Simulation summary

[r2SCAN+U] MnAg₃F₈ [C222, No. 21] (remark: has imaginary modes; without LO-TO splitting): highest phonon wavenumber at q = 0 (without LO–TO splitting) = 628 cm^-1